At the Kwant, on bands from HSE06 with spin-orbit coupling level, Bi2Sb2Te3Se3 in R3m shows a peak forward tunneling current density of 6.5 log₁₀ of A/cm², a zero-bias tunneling resistance of -7.7 log₁₀ of Ω cm² and a tunnelling current density under 0.3 V reverse bias of 7.38 log₁₀ of A/cm².
At the Kwant, on bands from HSE06 with spin-orbit coupling level, Mg2TaN3 (magnesium tantalum nitride) in Cmc21 (remark: or less, for an indirect gap, without phonons) shows a peak forward tunneling current density of -6 log₁₀ of A/cm² and a tunnelling current density under 0.3 V reverse bias of -6 log₁₀ of A/cm².